Calculated properties

formula, system, functional, remark, lg K for complex formation at 25 °C
ligand-exchange equilibrium [Ru(H2O)6]³⁺ + C5H8NO2⁻ ⇄ [Ru(C5H8NO2)(H2O)4]²⁺ + 2 H2O in aqueous medium, "ligand, in any protonation state: L-prolinate", PBE0-D3(BJ)/SMD//B3LYP-D4 with 12 explicit outer waters, the same calculation in ωB97M-V/SMD missed its lab check; the method's mean absolute error on like measurements is 2.2 log units, 16.4